wurtzite AlN co-doped with Ca (8.33% of cation sites) and Si (8.33% of cation sites) ((0001) film, equibiaxial strain +3%, one SQS realization (Al$_{40}$Ca$_4$Si$_4$N$_{48}$), single polarization domain) was studied in r2SCAN+rVV10 (remark: not checked against measurements), where its piezoelectric stress coefficient e$_{33}$ equals 2.11 C/m², its piezoelectric stress coefficient e$_{31}$ equals -0.40 C/m², its piezoelectric stress coefficient e$_{15}$ equals -0.15 C/m² and its effective piezoelectric stress coefficient e$_{31}$,f of a clamped film equals -1.26 C/m². Cl trapped at a vacancy in Ni (space group Fm-3m) (ferromagnetic, Cl next to 12 Ni) was studied in PBEsol on rescaled RPBE geometries (remark: not checked against measurements), where its E$_b$ of interstitial Cl to the vacancy (no ZPE, E$_b$ > 0 for attraction) equals 3.87 eV and its ZPE-corrected binding energy E$_b$ between interstitial Cl and the vacancy (RPBE ZPE, positive when binding is favourable) equals 3.91 eV. Within LAK on r2SCAN geometries, an In atom (bonded to 4 O; 3.92 Å from the defect) at interstitial H (charge +1; as a hydroxyl; nearest metals In at 2.7 Å, In at 2.7 Å, In at 2.7 Å, In at 2.8 Å and In at 2.9 Å) in a-In$_2$O$_3$ (remark: such values missed their lab check, which had only other elements; a learned potential made the glass) is found to have a nuclear quadrupole interaction constant C_Q(¹¹⁵In) of 96 MHz. The (3 2 -1) surface of WSi2 (C11b structure, unreconstructed, vicinal to (110), lowest-energy edge termination in PBEsol at midway chemical potentials, whose least coordinated atom is Si with 5 neighbours, stoichiometric) was studied in RPBE on rescaled PBEsol geometries (remark: not checked against measurements), where its surface energy γ equals 2.17 J/m². Within HSE06 on r2SCAN+rVV10 geometries, a free-standing (011) film of 8 cation layers cut from polar orthorhombic (Pca21) Hf0.5Zr0.5O2 (polar axis c, Hf and Zr in alternate planes, at +3% biaxial strain, bare, faces named by its polarization as cut) (remark: not checked against measurements; the film left that phase as it relaxed, and what it became depends on the search; the k-mesh can miss a band edge) is found to have an ionisation energy of the positively polarised face of 7.00 eV, an ionisation energy I of the surface with negative bound charge of 7.01 eV, an electron affinity χ of the positively poled surface of 1.62 eV, a P− surface electron affinity of 1.62 eV and a calculated E$_{gap}$ (counting any surface states) of 5.39 eV. The reaction O-[C3H9Si]* + Ru(EtCp)2 → O-Ru(EtCp)* + [C3H9Si]EtCp (Ru(EtCp)2 = bis(ethylcyclopentadienyl)ruthenium) at a full inhibitor layer of (dimethylamino)trimethylsilane (bound by SiMe3(NMe2) + H* → SiC3H9* + C2H7N; 3.9 per nm²), less one molecule per cell, on a-Ta$_2$O$_5$ with a surface OH coverage of 4.7 per nm² (slab cell with a surface area of 1.27 nm²) was studied in rev-vdW-DF2//r2SCAN+rVV10 (remark: not checked against measurements; a higher saddle may lie on the way; crowded by its periodic images; from a constrained structure, not a true saddle; one patch of a glass that a learned potential made; the slab has a lower form), where its activation energy E$_a$ referenced to the adsorbed state equals 3.06 eV. SiH$_2$Br$_2$ adsorbed on the hydroxylated (0001) surface of α-Al$_2$O$_3$, with 15.3 bridging OH groups per nm² (0.73 intact molecules per nm²) was studied in rev-vdW-DF2//r2SCAN+rVV10 (remark: not checked against measurements), where its adsorption energy (negative if bound) equals -0.62 eV. Within HSE06 ΔSCF on r2SCAN+rVV10 geometries, a C atom (bonded to 3 H and C; 0.2 Å above the adsorbate-free surface's top heavy atom; one of 2 alike) of intact adsorbed InEt3 on bare amorphous InGaZnO4 (coverage 0.86 per nm²) (remark: not checked against measurements; one small patch, and a learned potential made the glass; at best metastable, as a reacted form is lower) is found to have a core-level C 1s binding-energy shift (relative to C bonded to 3 H and C in gaseous InEt3) of -0.07 eV. Within optB88-vdW//rev-vdW-DF2, the dissociation of adsorbed SiHF into adsorbed SiH and F on Ir(211) (remark: the same calculation in rev-vdW-DF2 missed its lab check) is found to have an activation energy (E$_a$) relative to the adsorbed reactant state of 1.11 eV. A Sn atom occupying a Se lattice site (Sn$_{Se}$) in monoclinic As$_2$Se$_3$ (space group P2$_1$/c) (4e Wyckoff site, 2 As neighbours, mean distance 2.41 Å) was studied in r2SCAN+rVV10, where its net atomic charge of Sn from Bader analysis, defect charge state +2 equals 0.97 e, its net atomic charge of Sn from Bader analysis, defect charge state +1 equals 0.81 e, its net atomic charge of Sn from Bader analysis, defect charge state 0 equals 0.72 e, its net atomic charge of Sn from Bader analysis, defect charge state -1 equals 0.66 e and its net atomic charge of Sn from Bader analysis, defect charge state -2 equals 0.59 e. α-PbO$_2$-type TiO$_2$ with 2 Gd substituted for Ti and 1 O vacancy per 16 formula units (fully optimized lattice, most stable atomic arrangement found) was studied in r2SCAN+rVV10 (remark: this method missed its lab check; the rutile cell is partly reconstructed; the rutile cell can't hold a distortion that may lower it; the α-PbO2-type cell is partly reconstructed; these methods wrongly put other TiO2 phases below rutile; the α-PbO2-type cell's phonons weren't tested), where its total energy with respect to the rutile phase equals -80.8 meV per formula unit. polar orthorhombic (Pca21) ZrO2 with Ba on 3.12% of the cation sites and compensating vacancies on 1.56% of the O sites ((111) film at 0% biaxial strain, one quasi-random Zr31BaO63 cell, single domain, axis 1 the long one and 3 along the polarization as counted from fluorite) was studied in r²SCAN (remark: not checked against measurements), where its out-of-plane d$_{33}$,f of a substrate-clamped film equals -3.17 pm/V. Within transition-state theory on RPBE//r2SCAN+rVV10, the reaction Mg(C5H5)2(g) + NH2* → NH(MgC5H5)* + C5H6(g) (exchange with a surface group; the two bonds swap partners) at a surface Ga atom on otherwise clean In0.25Ga0.75N(10-10) (a neighbouring N bears H, 1.39 nm² cell) (remark: not checked against measurements; a higher saddle may lie on the way; a lower path may exist; crowded by its periodic images; one random arrangement of the alloy; the products lie above the transition state; the saddle covers only a later part of the step) is found to have a log k (base 10, s⁻¹) relative to the beginning of the reaction pathway, T = 700 °C of 6.0, a log k (base 10, s⁻¹) relative to the beginning of the reaction pathway, T = 900 °C of 7.2 and a log k (base 10, s⁻¹) relative to the beginning of the reaction pathway, T = 1100 °C of 8.1. Within rev-vdW-DF2, Ti(CH3NCH2)(N(CH3)2)Cl2 adsorbed on Al-terminated γ-TiAl(110) (remark: this method missed its lab check) is found to have an energy of formation from Ti(s), CH$_4$(g), NH$_3$(g), HCl(g) and H$_2$(g) of -1.72 eV. interstitial H near the interface of HfO2 on In-terminated InP(001) (0.1 Å into the amorphous HfO2 from interface 2, the lower cation-terminated (001) face of InP against HfO2, bonded to 1 O at charge +1, bonded to 1 O at charge -1, Fermi level at the VBM of InP, against H2 molecules) was studied in HSE06 (remark: one site in one model; includes a wider rearrangement of the stack; the H stays a proton, with its electrons on the stack's own atoms; not checked against measurements), where its ΔH$_f$ (q = -1) equals 1.37 eV. the intermediate in the aqueous cleavage of the Si-O bond of Si(OH)3-OHf(OH)3 (a cluster model of a silicate of Hf) by F⁻ (3 further explicit waters, etchant at 1 mol/L, associative path; at this point: adduct) was studied in B3LYP-D4/C-PCM, where its Si–O(leaving group) distance equals 1.829 angstrom, its d(Si–F) of the new bond equals 1.720 angstrom and its entering group–reaction centre–leaving group bond angle equals 177 °. Within RPBE+D4, S at the coherently matched interface of an h-BN bilayer with Cu(111) (one solute per 0.66 nm² of interface, lattice-matched at 1:1 surface cells with a 0° twist, mismatch strain of 0.7% and 0.7% taken up by BN) (remark: the same calculation in r2SCAN missed its lab check; an idealized interface, with no sites tried inside the BN; includes a transfer of charge that parted faces wouldn't have) is found to have a change in ideal work of separation per segregant atom, Rice-Wang thermodynamic model, segregant on the BN fracture surface (negative if embrittling) of 3.24 eV. Within PBEsol on r2SCAN geometries, Ni migration by the vacancy mechanism in TaSi2 (space group P6222) (on Ta's site, paired with a vacancy of Ta) (remark: the same calculation in r2SCAN missed its lab check; an upper bound) is found to have an extrinsic diffusion activation energy (fixed vacancy concentration) of 5.11 eV. Within r2SCAN + a Boltzmann size-effect model, half-Heusler MgPdSb (space group F-43m) ((001) top surface, current in that plane and perpendicular to [110], single crystal with fully diffuse surfaces) (remark: not checked against measurements; its bulk resistivity comes from a calculation that missed its lab check) is found to have a 295 K resistivity of a square nanowire, 5 nm × 5 nm cross-section of 34.7 μΩ cm, a 295 K resistivity of a square nanowire, 10 nm × 10 nm cross-section of 22.0 μΩ cm and a 295 K resistivity of a square nanowire, 20 nm × 20 nm cross-section of 15.7 μΩ cm. [Fe(C$_6$H$_5$N$_3$)(H$_2$O)$_5$]2+ in water (octahedral, quintet, ligand bound by 1 ring N, protonated at ring N; ligand, in any protonation state: benzotriazole) was studied in ωB97M-V/SMD//B3LYP-D4 with no outer waters, where its HOMO level equals -8.936 eV, its LUMO level (possibly a diffuse orbital) equals 0.171 eV, its solvation free energy (continuum model) equals -791.6 kJ mol⁻¹ and its magnitude of the dipole moment with the center of mass as origin equals 10.18 D. Within r2SCAN+rVV10 on r2SCAN geometries, one impact of a neutral 15 eV Ar atom on bare (110) face of W (incident along the normal, on a line that passes 0.87 Å from W at the top and 0.84 Å from W 2.1 Å below the top, slab at 0 K, at the moment of the greatest force on the projectile) (remark: not checked against measurements; one trajectory, not a mean) is found to have a potential energy with respect to the substrate at rest and the projectile at infinite separation of 10.66 eV. Within rev-vdW-DF2 on r2SCAN+rVV10 geometries, one Ar atom in hydrogenated amorphous silicon, with 10% H (modelled as H12Si108) (at one cell's lowest site, centred 2.83 Å from the nearest atom of the undisturbed glass, closest contact Ar to Si 2.98 Å) (remark: not checked against measurements; a learned potential made the glass) is found to have an incorporation energy relative to the isolated gas species (negative if bound) of 0.53 eV. HNMe2 adsorbed on amorphous HfO2 with 6.7 OH per nm² (0.84 intact molecules per nm²) was studied in r2SCAN+rVV10 (remark: one small patch, and a learned potential made the glass), where its shortest bond from adsorbate N to surface Hf equals 2.43 angstrom and its largest Δd(C-N) on adsorption equals 0.021 angstrom. Within HSE06 ΔSCF on r2SCAN+rVV10 geometries, a C atom (in C3H8HfN; bonded to 3 H and C) of the adsorbed product of the step O-H* + (O)2Hf(NEtMe)2* → (O)3Hf(NEtMe)* + HNEtMe (earlier: Hf(NEtMe)4 binds at O-H and loses NEtMe as HNEtMe, then the grafted group loses NEtMe as HNEtMe to another O-H) on amorphous SiO$_2$ surface at a coverage of 4.1 OH per nm² (coverage 0.69 × 10¹⁴ cm⁻²) (remark: not checked against measurements; one small patch, and a learned potential made the glass; the surface is metastable, as it has a lower form; the product may have lower forms) is found to have a C 1s core-level shift (CLS) relative to the C atom with 3 H and one C as nearest neighbors in the free Hf(NEtMe)4 molecule of 0.34 eV. Within r²SCAN, a free-standing 1.07 nm diameter [001] nanowire of orthorhombic nickel silicide (NiSi) (space group Pnma) (42 atoms per unit cell, composition Ni$_{21}$Si$_{21}$, T = 300 K, transport along the wire axis) (remark: not checked against measurements; partly reconstructed from the ideal cut) is found to have a ballistic conductance G with a rigid -0.2 eV shift of the Fermi level of 2.46 G₀, a ballistic conductance G with a rigid -0.1 eV shift of the Fermi level of 2.99 G₀, a ballistic conductance G with a rigid +0.1 eV shift of the Fermi level of 2.59 G₀ and a ballistic conductance G with a rigid +0.2 eV shift of the Fermi level of 2.09 G₀. [Y(NH$_2$OH)(H$_2$O)$_7$]³⁺ in aqueous solution (square antiprismatic, singlet, ligand bound by 1 O on N, protonated at amine N; ligand, in any protonation state: hydroxylamine) was studied in B3LYP-D4/C-PCM with 12 explicit outer waters, where its mean bond length from Y to the ligand's O on N equals 2.429 Å, its average Y–OH₂ bond length equals 2.414 angstrom, its n$_{HB}$ donated to outer-shell waters equals 14 and its hydrogen-bond number N$_{HB}$ (donor: outer waters, acceptor: solute) equals 4. the reaction Ni(dmap)2* + H* → Ni(dmap)* + Hdmap* on Si-terminated NiSi2(111) (Hdmap: 1-dimethylamino-2-propanol, dmap: 1-dimethylamino-2-propoxide) was studied in optB88-vdW//rev-vdW-DF2 (remark: this method puts whole depositions too far uphill), where its reaction energy with each species adsorbed separately equals -2.17 eV. Within r2SCAN+rVV10 with PBEsol's Born charges and ε∞, SrTiO$_3$ in its perovskite form ((111) film clamped to the lattice of CaRuO3, space group P-1, pseudocubic axes a ≤ b ≤ c, single domain at 0 K and fixed strain) (remark: this method missed its lab check; functionals disagree over twofold along one direction; omits the quantum motion that keeps real SrTiO3 non-polar) is found to have an avg. static dielectric constant κ of 281, a through-thickness static relative permittivity of 437, an ε$_s$ along a of 290, a static ε$_r$ along b of 283 and a c-axis static dielectric constant of 271. Within LAK ΔSCF on r2SCAN geometries, an O atom (neighbours Zn at 1.92 Å (which has 4 O), Ga at 1.94 Å (5 O), In at 2.19 Å (5 O), In at 2.35 Å (6 O); 3.21 Å from the defect) at an O vacancy (charge +2; the missing O was bonded to 1 Ga and 2 Zn; nearest metals Zn at 2.4 Å, Ga at 2.5 Å, Zn at 2.7 Å, Zn at 3.0 Å and Zn at 3.4 Å) in amorphous In-Ga-Zn oxide (In:Ga:Zn = 5:1:3) (remark: not checked against measurements; a learned potential made the glass; includes a lasting rearrangement of the glass; without the cell's charged background, about 0.2 eV higher per unit of positive charge) is found to have a core-electron binding energy shift ΔCEBE of O 1s from the O mean in the defect-free film of 0.28 eV. Within binary-encounter-Bethe (BEB) theory on Hartree-Fock orbitals with an ωB97M-V threshold, gaseous H2Se (name: hydrogen selenide) (remark: not checked against measurements) is found to have a Maxwellian EII rate coefficient at kT_e = 2 eV of 2.3e-16 m³/s, a Maxwellian EII rate coefficient at kT_e = 3 eV of 1.6e-15 m³/s, a Maxwellian EII rate coefficient at kT_e = 5 eV of 9.5e-15 m³/s and a Maxwellian EII rate coefficient at kT_e = 10 eV of 4.3e-14 m³/s. Within transition-state theory on rev-vdW-DF2//r2SCAN+rVV10 (no better than guessing on published processes), the initial uptake of bis(ethylcyclopentadienyl)ruthenium after the inhibitor pivalic acid (100 Pa; a layer with a one-molecule gap in each cell wherever it stays) on clean (100) face of TiN versus amorphous Si$_3$N$_4$ carrying 4.3 NH$_2$ and 4.3 NH groups per square nanometer (precursor pressure of 10 Pa) (remark: this method missed its lab check on sticking probabilities; first steps on ideal surfaces, not a film's selectivity; one patch of a glass that a learned potential made; the slab has a lower form; this approach missed its lab check on selectivity; uptake on Si3N4 may be too high; uptake on TiN(100) may be too low) is found to have a lg of the uptake rate on TiN(100) relative to that on Si$_3$N$_4$, at 150 °C of -42.5, a lg of the uptake rate on TiN(100) relative to that on Si$_3$N$_4$, at 250 °C of -34.3 and a lg of the uptake rate on TiN(100) relative to that on Si$_3$N$_4$, at 350 °C of -28.7. Within HSE06 on r2SCAN geometries, an O atom (bonded to 2 In and 1 Zn; 2.95 Å from the defect) at interstitial H (charge -1; as H on metal; nearest metals In at 1.9 Å, In at 2.0 Å, In at 2.2 Å, Zn at 2.9 Å and In at 3.5 Å) in amorphous In-Ga-Zn oxide (In:Ga:Zn = 5:1:6) (remark: such values missed their lab check; a learned potential made the glass; usually not the lowest form at this charge; includes a lasting rearrangement of the glass) is found to have a nuclear quadrupole coupling constant C_Q of ¹⁷O of 5.11 MHz.